Within vdW-DF-cx, a neutral Au-site vacancy (next to 4 Au, 3 Cu and 5 Pd) in Pd3Au4Cu (space group C2/m, #12) (32-atom cell) (remark: doubtful: the average over energy may be far from the value at the Fermi level itself, and can even change the other way) is found to have a DOS within ~0.4 eV of EF of 0.620 states/eV per atom. Sb replacing Sn (next to 3 S and 3 Se) in NbSn4S8Se2 (space group P-3m1, #164) (1 in 16) was studied in HSE06+D3(BJ), where its DOS within ~0.4 eV of EF equals 0.173 states/eV per atom. Within N12, Pd substituting for Co in CsCl-type CoSi (space group Pm-3m) (1 in 16) is found to have a DOS within ~0.4 eV of EF of 0.731 states/eV per atom, a near-EF spin polarization of -28.87 % and a largest atomic spin magnetic moment of 0.539 μB. Ti replacing Hf (next to 10 Hf and 2 In) in Hf5In (space group P-62m, #189) (1 in 30) was studied in GGA-PBEsol, where its DOS within ~0.4 eV of EF equals 0.849 states/eV per atom. Ge9Si2C (space group P3m1, #156) was studied in HSE12, where its DOS within ~0.4 eV of EF equals 0.042 states/eV per atom. Pb replacing vanadium in rutile VO2 (1 in 8) was studied in vdW-DF-cx, where its DOS within ~0.4 eV of EF equals 0.477 states/eV per atom, its near-EF spin polarization equals 69.54 %, its total spin moment per cell equals 6.731 μB and its largest atomic spin magnetic moment equals 1.080 μB. Ti2CGe (space group R-3m, #166) was studied in r²SCAN, where its DOS within ~0.4 eV of EF equals 0.515 states/eV per atom. Si7C3 (space group I-4m2, #119) was studied in mBEEF, where its DOS within ~0.4 eV of EF equals 0.096 states/eV per atom. Within WC, Sc6Si2Te3Se (space group P-1, #2) is found to have a DOS within ~0.4 eV of EF of 0.385 states/eV per atom. A neutral Cu-site vacancy in Ti6MoCu (space group I4/mmm, #139) (32-atom cell) was studied in HSEsol, where its DOS within ~0.4 eV of EF equals 0.929 states/eV per atom. Within r²SCAN+SOC, Ir3Ni (space group Pmmm, #47) is found to have a DOS within ~0.4 eV of EF of 1.103 states/eV per atom. Rh3PtAl4 (space group P4/mmm, #123) was studied in MGGAC, where its DOS within ~0.4 eV of EF equals 0.291 states/eV per atom. Within r²SCAN+rVV10, K2NiF4-type Sr2RuO4 is found to have a DOS within ~0.4 eV of EF of 0.456 states/eV per atom. Within GGA-PBEsol, TaNbSn (space group I4mm) is found to have a DOS within ~0.4 eV of EF of 0.527 states/eV per atom. HfAu6In (space group C2/m, #12) was studied in EV93, where its DOS within ~0.4 eV of EF equals 0.256 states/eV per atom. Within GGA-PBEsol, Nb2W2Ge3Si5 (space group Pmm2, #25) is found to have a DOS within ~0.4 eV of EF of 0.274 states/eV per atom. Within GFN1-xTB (tight binding), Ge3Si6C (space group Imm2) is found to have a DOS within ~0.4 eV of EF of 0.089 states/eV per atom. Yb5Cu2Cd (space group I4/mcm, #140) was studied in N12, where its DOS within ~0.4 eV of EF equals 0.573 states/eV per atom. Within HSE06, O replacing C in MAX-phase Ti2GaC (1 in 8) is found to have a DOS within ~0.4 eV of EF of 0.262 states/eV per atom. A neutral Li interstitial in Al3N2As (space group P3m1, #156) (36-atom cell) was studied in r²SCAN+SOC, where its DOS within ~0.4 eV of EF equals 0.096 states/eV per atom. Cu3In (space group P6_3/mmc, #194) was studied in SG4, where its DOS within ~0.4 eV of EF equals 0.318 states/eV per atom. Within BEEF-vdW, Ta3Nb2TiC6 (space group P1, #1) is found to have a DOS within ~0.4 eV of EF of 0.337 states/eV per atom. Ni7Ge (space group Fm-3m, #225) was studied in GGA-PBEsol, where its DOS within ~0.4 eV of EF equals 1.301 states/eV per atom, its near-EF spin polarization equals -35.73 % and its largest atomic spin magnetic moment equals 0.512 μB. Ti2WCo3Al2Ge (space group Pm, #6) was studied in r²SCAN, where its DOS within ~0.4 eV of EF equals 0.712 states/eV per atom. Au replacing Ni (site 1 of 5) in CrFeNi14 (space group P4/mmm, #123) (1 in 28) was studied in r²SCAN+rVV10, where its DOS within ~0.4 eV of EF equals 1.047 states/eV per atom, its near-EF spin polarization equals -42.00 %, its total spin moment per cell equals 29.94 μB and its largest atomic spin magnetic moment equals 3.189 μB. Within r²SCAN+rVV10, Au2Zn3 (space group P-3m1) is found to have a DOS within ~0.4 eV of EF of 0.318 states/eV per atom. Within HSEsol, LaZrNi4Ga2 (space group P-6m2) is found to have a DOS within ~0.4 eV of EF of 0.513 states/eV per atom. Ca substituting for Pd (4-fold site) in Pd2Si (space group P31m) (1 in 18) was studied in AM05, where its DOS within ~0.4 eV of EF equals 0.271 states/eV per atom. ScPtGa (space group Pnma, #62) was studied in r²SCAN, where its DOS within ~0.4 eV of EF equals 0.447 states/eV per atom. Within r²SCAN+SOC, a neutral Ru interstitial in Ta2RuCoSi2 (space group R-3m) (24-atom cell) is found to have a DOS within ~0.4 eV of EF of 0.421 states/eV per atom. Ge replacing Si in anticotunnite Mg2Si (1 in 16) was studied in vdW-DF2, where its DOS within ~0.4 eV of EF equals 0.214 states/eV per atom. Within HSE03, Nb substituting for V (6-fold site) in V3Mo3B4 (space group C2) (1 in 9) is found to have a DOS within ~0.4 eV of EF of 0.349 states/eV per atom.